Computed values

Compound; System; Theory; Remark; Result
alpha-cristobalite SiO₂(101) with 4.9 surface NH₂ sites/nm²; reaction NH2* + BuSH → SBu* + NH3 (BuSH = butanethiol), supercell area of 1.63 nm²; r2SCAN+rVV10; "this method missed its lab check on barriers; a higher saddle may lie on the way; the slab has a lower form; the surface is metastable, as it has a lower form"; "activation barrier (from the adsorbed state) 1.01 eV; transition-state energy (relative to the separated reactants) 0.35 eV"
GaN(0001), with OH on three in four of the top Ga atoms and H2O on the rest; reaction O-H* + MoO2Cl2 → O-MoO2Cl* + HCl (first ligand exchange), surface supercell of 1.05 nm²; rev-vdW-DF2//r2SCAN+rVV10; "r2SCAN+rVV10 missed its lab check on barriers; a higher saddle may lie on the way; a lower path may exist; other bonds change too; the polar slab has an unscreened field"; "activation barrier (from the adsorbed state) 1.57 eV; transition-state energy (relative to the separated reactants) 0.64 eV; reverse barrier (from the adsorbed products) 1.04 eV; overall barrier (largest rise from any state to a later one, desorption included) 1.57 eV"
diamond(111), with one H on each top C atom; reaction C-H* + SiMe3(NMe2) → C-SiMe3* + HNMe2 (ligand exchange on a hydrogen-ended surface), surface supercell of 0.88 nm²; r2SCAN+rVV10; "not checked against measurements; a structure isn't fully relaxed"; "activation barrier (from the adsorbed state) 4.03 eV; transition-state energy (relative to the separated reactants) 3.54 eV; reverse barrier (from the adsorbed products) 2.44 eV; overall barrier (largest rise from any state to a later one, desorption included) 4.03 eV"
bare Mo(110); reaction MoO2Br2 → MoOBr2* + O*, 1.12 nm² cell; RPBE//r2SCAN+rVV10; "r2SCAN+rVV10 missed its lab check on barriers; a higher saddle may lie on the way; a structure isn't fully relaxed; an unconfirmed saddle; the adsorbed molecule has a nearly broken bond"; activation barrier (from the adsorbed state) 0.02 eV
clean InN(11-20); reaction Ga (adatom) + In (top layer) → Ga (top layer) + In (adatom) (an adatom's exchange into the top layer), 1.40 nm² cell; rev-vdW-DF2//r2SCAN+rVV10; not checked against measurements; "activation barrier (from an intermediate) 1.06 eV; reverse barrier 2.16 eV; overall barrier (largest rise from any state to a later one) 1.10 eV"
TiN(111), with a full layer of O in the places of the next N, and H on one O in three; reaction O-H* + SiMe3(NMe2) → O-SiMe3* + HNMe2 (first ligand exchange), surface supercell of 0.93 nm²; RPBE//r2SCAN+rVV10; "r2SCAN+rVV10 missed its lab check on barriers; a higher saddle may lie on the way; the saddle covers only a later part of the step"; "activation barrier (from an intermediate) 1.86 eV; transition-state energy (relative to the separated reactants) 1.97 eV; reverse barrier (from the adsorbed products) 1.78 eV; overall barrier (largest rise from any state to a later one, desorption included) 1.97 eV"
amorphous Si2N2O with 1.7 NH2, 3.4 OH and 3.4 NH per nm²; reaction N-H* + PH2(tBu) → N-PH(tBu)* + H2 (PH2(tBu) = (tert-butyl)phosphine), 1.18 nm² cell; ωB97M-V//r2SCAN+rVV10; "r2SCAN+rVV10 missed its lab check on barriers; its edge-sharing tetrahedra may be unusually reactive; one patch of a glass that a learned potential made; the slab has a lower form"; "activation barrier (from the adsorbed state) 2.52 eV; transition-state energy (relative to the separated reactants) 1.94 eV"
otherwise hydrogen-terminated 4H-SiC(0001) surface with steps one bilayer high; "reaction C2H4(g) → C2H4* (addition to dangling bonds; one C atom bonds to each site) at an atom of a step's edge and the lower terrace's nearest (bare C and bare Si), surface supercell of 2.62 nm²"; r2SCAN+rVV10; this method missed its lab check on barriers; "activation barrier (from the adsorbed state) 0.09 eV; transition-state energy (relative to the separated reactants) -0.16 eV; reverse barrier 3.66 eV; overall barrier (largest rise from any state to a later one) 0.09 eV"
amorphous HfOF2; ligand transfer F* + AlCl(CH3)2 → CH3* + AlFCl(CH3), which hands CH3 to a top Hf atom (originally bonded to 6 F), 1.39 nm² cell; rev-vdW-DF2//r2SCAN+rVV10; "r2SCAN+rVV10 missed its lab check on barriers; a higher saddle may lie on the way; a lower path may exist; one site of one small amorphous model; the barrier may be largely the molecule's release from another site"; "activation barrier (from the adsorbed state) 1.25 eV; transition-state energy (relative to the separated reactants) -0.39 eV; reverse barrier (from the adsorbed products) 1.35 eV; overall barrier (largest rise from any state to a later one, desorption included) 2.16 eV"
otherwise clean GaAs(111)A-2×2; "reaction C2H5* → H* + C2H4(g) (β-hydride elimination; the group's β H atom goes to a surface Ga atom that is two bonds from its site) at two bonded surface atoms (Ga-C2H5 and bare As), surface supercell of 1.66 nm²"; rev-vdW-DF2//r2SCAN+rVV10; not checked against measurements; "activation barrier 1.64 eV; reverse barrier (from the adsorbed products) 0.60 eV"
uncovered Co(0001) surface; etch step HF(g) → F (on 3 Co) + H (on 3 Co) (HF breaking its H-F bond), cell area 0.84 nm²; rev-vdW-DF2//r2SCAN+rVV10; not checked against measurements; "activation barrier (from the adsorbed state) 0.47 eV; transition-state energy (relative to the separated reactants) 0.32 eV; reverse barrier 1.19 eV; overall barrier (largest rise from any state to a later one) 0.47 eV"
Ge(100) 2×1 with both atoms of every dimer bearing one Cl; etch step (*Ge)2(*GeCl)GeCl + Cl(g) → (*Ge)2GeCl2 + *GeCl• (Cl• breaking the Ge-Ge dimer bond), cell area 1.28 nm²; r2SCAN+rVV10; "this method missed its lab check on barriers; no saddle was found; semilocal DFT tends to lower or remove radicals' barriers"; activation barrier (from the start of the path) 0.00 eV
clean Si(001)-2×1; reaction Ge2H6(g) → Ge2H5* + H* (dissociative adsorption) at neighbouring atoms of two dimers in one row (bare Si and bare Si), 2.36 nm² cell; r2SCAN+rVV10; this method missed its lab check on barriers; "activation barrier (from the adsorbed state) 0.19 eV; transition-state energy (relative to the separated reactants) -0.53 eV; reverse barrier 1.93 eV; overall barrier (largest rise from any state to a later one) 0.19 eV"
(011̄2) InF₃; "ligand transfer F* + BCl3 → Cl* + BFCl2, which hands Cl to a top In atom (originally bonded to 6 F; already with 1 Cl in place of as many F), cell area 1.17 nm²"; rev-vdW-DF2//r2SCAN+rVV10; r2SCAN+rVV10 missed its lab check on barriers; "activation barrier (from the adsorbed state) 0.96 eV; transition-state energy (relative to the separated reactants) 0.05 eV; reverse barrier (from the adsorbed products) 1.90 eV; overall barrier (largest rise from any state to a later one, desorption included) 1.25 eV"
hydroxylated m-HfO₂(1̄11) (2.3 terminal OH/nm², 2.3 bridging OH/nm², 2.3 H₂O/nm²); etch step *Hf + *OH + HI(g) → *Hf-I + H2O(g) (HI turning OH into H2O), cell area 1.31 nm²; r2SCAN+rVV10; "not checked against measurements; no saddle was found"; "activation barrier (from the start of the path) 0.00 eV; overall barrier (largest rise from any state to a later one, desorption included) 1.18 eV"
β-Si3N4(0001) with 6.0 NH2 and 6.0 NH per nm²; reaction N-H* + SiH(NMe2)3 → N-Si(NMe2)3* + H2 (first ligand exchange), 1.50 nm² cell; ωB97M-V//r2SCAN+rVV10 with a CCSD(T) cluster correction; r2SCAN+rVV10 missed its lab check on barriers; "activation barrier (from the adsorbed state) 2.18 eV; transition-state energy (relative to the separated reactants) 1.49 eV; reverse barrier (from the adsorbed products) 1.77 eV"